{"compound": "Ni4Pd5Cu", "space_group": "P4/mmm", "system": "double counting: fixed, bands: pbesol, kelvin: 600", "method": "PBEsol+DMFT at 600 K with a fixed double counting", "proportion of states on the magnetic ions at the poorer edge of the DMFT band gap, defined as 0 if the gap is absent or set by a broad band [%]": 0.00}